Calculations on CaLaNi6Pd2B2 [P6/mmm] with DFT (r2SCAN) yield an atomic volume of 13.5 Å^3/atom.
Calculations on NpNa₂KO₄ [Fmmm] with DFT (r2SCAN) yield a ΔE_hull of 18 meV atom⁻¹, a cohesive energy of the solid of 4.84 eV/atom, a density of 5.62 g cm⁻³ and a formation energy with SOC of -2.516 eV/atom.
With r2SCAN+rVV10 shifted to the HSE06 gap, we obtain for C20H20N2NiO10 [P-1] a long-wavelength limit of the optical refractive index n_∞ of 1.82, an ion-clamped dielectric constant of 3.31, a n(589 nm) of 1.88, a birefringence Δn at long wavelengths of 0.444, an optical birefringence at 589 nm of 0.529 and an Abbe number V_d of 17.
With r2SCAN+rVV10 shifted to the HSE06 gap, we obtain for Cs3KS4 [Immm] a calculated onset–gap separation (E_onset − E_gap) of 0.37 eV, a direct absorption onset at α = 10 μm⁻¹ of 5.13 eV, a coefficient of direct absorption for 589 nm light of 0.00 per μm and a theoretical maximum power conversion efficiency of a 0.5 μm thick solar cell from direct absorption of 7.0 %.
With DFT (r2SCAN), we obtain for In₄Rh₅Nb [P4/mmm] a real part of the dielectric constant at a wavelength of 633 nm of 2.1 and an imaginary part of the relative permittivity at 633 nm of 17.
Calculations on AgCu₃ [P4/mmm] with DFT (r2SCAN) yield a resistivity × MFP, worst axis of 8.20 ×10⁻¹⁶ Ω m².
With r2SCAN+rVV10, we obtain for C₂₀H₁₃ClO₂S [P1̄] an EFG tensor eigenvalue V_zz for S of -19.6 ×10²¹ V/m², a S quadrupolar asymmetry parameter η_Q of 0.18, a modulus of the sulfur nuclear quadrupole coupling e²Qq/h of 32.9 MHz, a highest S NQR frequency of 16.5 MHz, an EFG tensor eigenvalue V_zz for Cl of 34.9 ×10²¹ V/m² and a Cl quadrupolar asymmetry parameter η_Q of 0.08.
Calculations on AlGaZr₄C₂ [P6̄m2] with DFT (r2SCAN) yield a bulk modulus of 134 GPa.
With DFT (r2SCAN), we obtain for Ni₄Zr₅P₄ [I4/m] an atomic volume of 14.8 Å^3/atom.
With DFT (r2SCAN), we obtain for Y2CoIn [P4/mmm] a λ_dip (reflectance) of 610 nm and a reflectance R(λ_dip) of 44 %.
With DFT (r2SCAN), we obtain for PuInRb₂O₆ [Fm3̄m] an energy offset ΔE to the next same-spin valence band of 0.00 eV.
With r2SCAN+rVV10, we obtain for RbLiNp2Te4 [Cmcm] an EFG tensor eigenvalue V_zz for Rb of 1.55 ×10²¹ V/m², a Rb quadrupolar asymmetry parameter η_Q of 0.03, a modulus of the rubidium nuclear quadrupole coupling e²Qq/h of 4.99 MHz, a highest Rb NQR frequency of 2.49 MHz, an EFG tensor eigenvalue V_zz for Li of -0.05 ×10²¹ V/m² and a Li quadrupolar asymmetry parameter η_Q of 0.42.
Calculations on V₃CAs [Cmcm] with DFT (r2SCAN) yield a real part of the dielectric constant at a wavelength of 633 nm of -3.0 and an imaginary part of the relative permittivity at 633 nm of 25.
Calculations on C₁₀H₁₁F₄N₃O₆ [C2] with r2SCAN+rVV10 yield a nearest-neighbour bond length d(H–N) of 1.03 Å, a nearest-neighbour bond length d(H–O) of 1.03 Å, a nearest-neighbour bond length d(C–H) of 1.08 Å, a nearest-neighbour bond length d(C–O) of 1.22 Å, a nearest-neighbour bond length d(C–F) of 1.35 Å and a shortest C–C distance of 1.37 Å.
With DFT (r2SCAN), we obtain for ScCmSe₃ [Cmcm] a nearest-neighbour bond length d(Sc–Se) of 2.64 Å and a closest curium–selenium separation of 2.88 Å.
With DFT (r2SCAN), we obtain for Pt₂AgS₃ [P3̄m1] a calculated lowest direct energy gap with spin–orbit effects of 0.54 eV.